| Formula | Symmetry | System | Functional | Remark | Result |
|---|---|---|---|---|---|
| cubic diamond (carbon) | - | substitutional iridium impurity (Ir_C) | r2SCAN with HSE06 band edges | spin-orbit coupling matters here, and is left out; less sure for a partly filled d or f shell; the host's gap may be too narrow | transition level ε(+/0) measured from the VBM 3.29 eV; transition level ε(+/0) measured down from the CBM 2.01 eV; transition level ε(0/-) measured from the VBM 4.39 eV; transition level ε(0/-) measured down from the CBM 0.91 eV |
| α-tellurium dioxide | P41212, No. 92 | fluorine in an interstitial position (F_i) | DD-RSH-CAM | a lower state may be missing; the host's gap may be too wide; this method missed its lab check | transition level ε(+/-) measured from the VBM 1.83 eV; transition level ε(+/-) measured down from the CBM 3.10 eV |
| α-quartz SiO2 | P3221 | Sb on Si's site, net spin 0 μB at charge +1 and 1 μB at charge 0 | DD-r2SCAN | - | transition level ε(+/0) measured from the VBM 5.40 eV; transition level ε(+/0) measured down from the CBM 5.18 eV |
| In substitutional at the Se site of freestanding single-layer 2H-MoSe2 | - | - | r2SCAN+rVV10 with spin–orbit coupling | such values missed their lab check | transition level ε(+/0) measured from the VBM 0.27 eV; transition level ε(+/0) measured down from the CBM 1.19 eV; ε(+1/0) vs. vacuum -5.21 eV; transition level ε(0/-) measured from the VBM 1.16 eV; transition level ε(0/-) measured down from the CBM 0.30 eV; ε(0/-1) vs. vacuum -4.32 eV |
| anatase titanium dioxide | I41/amd, No. 141 | nitrogen in an interstitial position (N_i) | G₀W₀@r2SCAN + r2SCAN relaxation energies | a lower state may be missing; the host's gap is unsure; not converged with the cell's size; not checked against measurements | transition level ε(3+/2+) measured from the VBM 2.13 eV |
| gallium atom replacing sulfur in a free-standing GaS monolayer | - | - | dielectric-dependent range-separated hybrid r2SCAN | the same atoms are lower as another defect; such values missed their lab check | transition level ε(+/0) measured from the VBM 1.28 eV; transition level ε(+/0) measured down from the CBM 3.01 eV; ε(+1/0) vs. vacuum -6.05 eV |
| monoclinic HfO2 | P21/c | interstitial Ru, net spin 1 μB at charge +3 and 2 μB at charge +2 | HISS | the spin is unsure; this method missed its lab check | transition level ε(3+/2+) measured from the VBM 2.26 eV; transition level ε(3+/2+) measured down from the CBM 4.32 eV |
| B1 magnesium oxide | - | vacancy–lithium complex (V_Mg–Li_Mg), ground-state configuration in each charge state | DFT-HSE06 | the pair may not be bound; not checked against measurements | transition level ε(-/2-) measured from the VBM 1.33 eV; pressure coefficient of the (-1/-2) charge transition level with respect to the valence band edge 15 meV/GPa; pressure dependence of the (-1/-2) level depth below EC, d(EC − ET)/dP 50 meV/GPa |
| freestanding 1T-HfSe2 monolayer with one Hf adatom | - | - | dielectric-dependent range-separated hybrid r2SCAN | depends on the cell's size; such values missed their lab check | transition level ε(-/2-) measured from the VBM 1.87 eV; transition level ε(-/2-) measured down from the CBM 0.19 eV; ε(-1/-2) vs. vacuum -4.63 eV |
| zinc blende boron nitride | - | boron antisite on the nitrogen site (B_N), ground-state configuration in each charge state | DD-r2SCAN | not checked against measurements | transition level ε(-/2-) measured from the VBM 4.32 eV; pressure coefficient of the (-1/-2) charge transition level with respect to the valence band edge 5 meV/GPa; pressure dependence of the (-1/-2) level depth below EC, d(EC − ET)/dP -1 meV/GPa |
| zinc-blende GeSi | F-43m | Ca on Si's site | G₀W₀@r2SCAN + r2SCAN relaxation energies | not converged with the cell's size; a charge may not be stable; not checked against measurements | transition level ε(0/-) measured from the VBM 0.66 eV |
| freestanding 1T-SnS2 monolayer with one Pt adatom | - | - | DFT-HSE06 | such values missed their lab check | transition level ε(+/0) measured from the VBM 1.10 eV; transition level ε(+/0) measured down from the CBM 1.42 eV; ε(+1/0) vs. vacuum -6.34 eV |